compound	symmetry	case	theory	remark	net moment [μB per atom]
Ba$_{2}$CrO$_{4}$	I4/mmm, No. 139	-	MVS	-	0.29
NiO	R-3m, No. 166	-1.5% uniaxial deformation along [11-20]	DD-PBE0	-	0.00
MnFe$_{3}$	P6$_{3}$/mmc, No. 194	-	MVS	-	3.13
FeAs$_{2}$O	Pmc2$_{1}$, No. 26	-	HSE06+D3(BJ)	-	0.00
Sr2RuGaO6	Fm-3m	-	WC	not the ground state	0.28
MgTiAu$_{2}$Si$_{2}$	P-6m2, No. 187	in the unit cell of MgScAu$_{2}$Si$_{2}$	r2SCAN+D3(BJ)-ATM	-	0.05
FeNi2Cu	P4/mmm	on the lattice of FePd2Cu	GGA-PBEsol	-	0.99
SrCuO6I	P312	+1.5% uniaxial strain along [1-100]	HSE06 hybrid DFT	doubtful: two programs disagree under PBEsol	0.22
CaFe$_{2}$Si$_{2}$	I4/mmm, No. 139	+2% uniaxial deformation along [100]	TPSS	-	0.63
CuAl2-type FeGe$_{2}$	-	-1.6% uniaxial deformation along [001]	GGA-PBEsol	-	0.36
Y$_{2}$RuCo$_{3}$	R-3m, No. 166	-	vdW-DF	-	0.46
TiMnTe$_{4}$	P-3m1, No. 164	-	rVV10	-	0.46
TmBi$_{2}$S$_{4}$Br	P4/mmm, No. 123	-	GGA-PBEsol	-	0.22
Ti3Mg5	Pmmm	on the lattice of Ti3In5	AM05	-	0.15
Cr$_{2}$CuRuNi$_{2}$Ga$_{2}$	C222, No. 21	-	GGA-PBEsol	not the ground state	0.55
WCu$_{3}$	Pm-3m, No. 221	-	r2SCAN meta-GGA	-	0.35
CsLiMnTe2	I-4m2	+1.6% biaxial strain in the (001) plane	r2SCAN meta-GGA	not the ground state	1.00
Cs$_{2}$KMoBrF$_{5}$	I4mm, No. 107	-	HSE06 hybrid DFT	-	0.30
ZnFeP$_{2}$O$_{7}$	P1, No. 1	-	PBEsol+U	-	0.36
Mn$_{2}$As	P4/nmm, No. 129	-	optB88-vdW+SOC	-	1.92
Fe$_{2}$Pd$_{4}$CuPt	Cmmm, No. 65	-	vdW-DF-cx	-	0.96
ZrTiPbO2	Cmcm	-	optB88-vdW	-	0.14
Fe$_{2}$Ni$_{3}$Ag	P4/mmm, No. 123	-	r2SCAN meta-GGA	doubtful: it relaxed to a cell whose proportions differ from the given one's by over 8%	1.37
B2 NiMn	-	+3% uniaxial deformation along [001]	DFT-LDA	-	2.13